DFT results

## N in fcc Cu (at the Σ3 (112)[1-10] STGB), interstitial occupancy, solute areal density of 6.39×10¹⁴ cm⁻²
r2SCAN meta-GGA results
remark: the solute changed the boundary's structure
shortest N–Cu interatomic distance: 1.97 Å
Q<sub>Bader</sub> of solute N: -1.10 e
change in grain boundary normal expansion with respect to the clean boundary: 0.37 Å